Simulation summary

At the r2SCAN with HSE06 band edges level, a native Ra interstitial in Ra2In2O5 [Ima2, orthorhombic] (under the most favorable growth conditions for the defect) (remark: further charges may be stable) shows a ΔE_f(q = +2) with the Fermi energy at the VBM of -0.54 eV.
At the r2SCAN with HSE06 band edges level, Mn at the Sn position in AgSnO(AsO4) [C2/c, monoclinic] (in equilibrium with the host's decomposition products) (remark: further charges may be stable) shows a ΔE_f(q = +1) with the Fermi energy at the VBM of 1.53 eV and a ΔE_f(q = 0) with the Fermi energy at the VBM of 0.63 eV.